La2Ir [Pnma] by r²SCAN → field gradient Vzz (Ir) 7.68 ×10²¹ V/m², field gradient's asymmetry (Ir) 0.58, quadrupole coupling size (Ir) 151 MHz, highest NQR line (Ir) 79.9 MHz
Dy3Pt2Ga9 [No. 71] by r²SCAN → field gradient Vzz (Pt) -1.12 ×10²¹ V/m², field gradient's asymmetry (Pt) 0.46
V2Ir5Pt [No. 38] by r²SCAN → field gradient Vzz (Pt) -5.32 ×10²¹ V/m², field gradient's asymmetry (Pt) 0.47
Fe2ScOsO8 [No. 65] by r2SCAN+U → field gradient Vzz (Os) 13.8 ×10²¹ V/m², field gradient's asymmetry (Os) 0.66, quadrupole coupling size (Os) 286 MHz, highest NQR line (Os) 153 MHz
IrPTe [No. 61] by r²SCAN → field gradient Vzz (Ir) -8.53 ×10²¹ V/m², field gradient's asymmetry (Ir) 0.93, quadrupole coupling size (Ir) 168 MHz, highest NQR line (Ir) 95.6 MHz
MgIrGa3 [No. 11] by r²SCAN → field gradient Vzz (Ir) 22.5 ×10²¹ V/m², field gradient's asymmetry (Ir) 0.50
La2PtZn [No. 38] by r²SCAN → field gradient Vzz (Pt) 26.6 ×10²¹ V/m², field gradient's asymmetry (Pt) 0.04
CaHfPt2 [No. 123] by r²SCAN → field gradient Vzz (Hf) 9.29 ×10²¹ V/m²
Rb4Hg2O [C2/m] by r²SCAN → field gradient Vzz (Hg) -6.51 ×10²¹ V/m², field gradient's asymmetry (Hg) 0.98, quadrupole coupling size (Hg) 60.9 MHz, highest NQR line (Hg) 35.0 MHz
Ba2PtCuZn6 [No. 166] by r²SCAN → field gradient Vzz (Pt) 5.86 ×10²¹ V/m², field gradient's asymmetry (Pt) 0.00
Sc2FePt [No. 123] by r²SCAN → field gradient Vzz (Sc) 0.10 ×10²¹ V/m², quadrupole coupling size (Sc) 0.551 MHz, highest NQR line (Sc) 0.118 MHz, field gradient Vzz (Fe) -4.57 ×10²¹ V/m²
K2Hg2CdSe4 [No. 12] by r2SCAN+rVV10 → field gradient Vzz (Hg) 26.0 ×10²¹ V/m², field gradient's asymmetry (Hg) 0.47